Simulation summary

With r²SCAN+U, we obtain for tetragonal Ba2MnF6 [I4/mmm] a mean Bader charge (Ba) of 1.73 e, a mean Bader charge (Mn) of 1.62 e and a mean Bader charge (F) of -0.85 e.
With r2SCAN meta-GGA, we obtain for triclinic Ti4V2Mo5 [P-1] a mean Bader charge (Ti) of 0.94 e, a mean Bader charge (V) of 0.13 e and a mean Bader charge (Mo) of -0.80 e.
With r2SCAN meta-GGA, we obtain for triclinic gadolinium bromotungstate [P-1] a mean Bader charge (Gd) of 2.24 e, a mean Bader charge (W) of 3.00 e, a mean Bader charge (O) of -1.13 e and a mean Bader charge (Br) of -0.70 e.
Calculations on orthorhombic La3NSe3 [Pnma] with r²SCAN+rVV10 yield a mean Bader charge (La) of 1.85 e, a mean Bader charge (N) of -1.68 e and a mean Bader charge (Se) of -1.29 e.
Calculations on cubic Mg17Ga12 [I-43m] with r2SCAN meta-GGA yield a mean Bader charge (Mg) of 1.36 e and a mean Bader charge (Ga) of -1.92 e.
Calculations on cubic Sr2NbWO6 [Fm-3m] with r²SCAN+U yield a mean Bader charge (Sr) of 1.65 e, a mean Bader charge (Nb) of 2.76 e, a mean Bader charge (W) of 2.16 e and a mean Bader charge (O) of -1.37 e.
With r²SCAN+rVV10, we obtain for ZrCl [P-3m1] a mean Bader charge (Zr) of 0.73 e and a mean Bader charge (Cl) of -0.73 e.
Calculations on As2O3 [P21] with r²SCAN+rVV10 yield a mean Bader charge (As) of 1.83 e and a mean Bader charge (O) of -1.22 e.
Calculations on tetragonal Sr2InSn [P4/mmm] with r2SCAN meta-GGA yield a mean Bader charge (Sr) of 1.30 e, a mean Bader charge (In) of -1.10 e and a mean Bader charge (Sn) of -1.50 e.
With r²SCAN+rVV10, we obtain for trigonal Cs3Ag2HgCl9 [P-3m1] a mean Bader charge (Cs) of 0.88 e, a mean Bader charge (Ag) of 0.82 e, a mean Bader charge (Hg) of 0.95 e and a mean Bader charge (Cl) of -0.58 e.
Calculations on trigonal CsCm(SeO4)2 [P-3] with r2SCAN meta-GGA yield a mean Bader charge (Cs) of 0.92 e, a mean Bader charge (Cm) of 2.30 e, a mean Bader charge (Se) of 3.00 e and a mean Bader charge (O) of -1.15 e.
With r2SCAN meta-GGA, we obtain for tetragonal Na2Ca2F7 [P-4m2] a mean Bader charge (Na) of 0.90 e, a mean Bader charge (Ca) of 1.70 e and a mean Bader charge (F) of -0.74 e.